DFT results

crystal	symmetry	method	result
Ru2TiGa	P4/mmm	r2SCAN	imaginary part of the dielectric constant due to interband transitions at 3 eV 25; imaginary part of the dielectric constant due to interband transitions at 5 eV 11
Ni2Zn11	I-43m	r2SCAN	imaginary part of the dielectric constant due to interband transitions at 0.5 eV 38; imaginary part of the dielectric constant due to interband transitions at 0.75 eV 29; imaginary part of the dielectric constant due to interband transitions at 1 eV 35; imaginary part of the dielectric constant due to interband transitions at 1.25 eV 43; imaginary part of the dielectric constant due to interband transitions at 1.5 eV 59; imaginary part of the dielectric constant due to interband transitions at 2 eV 41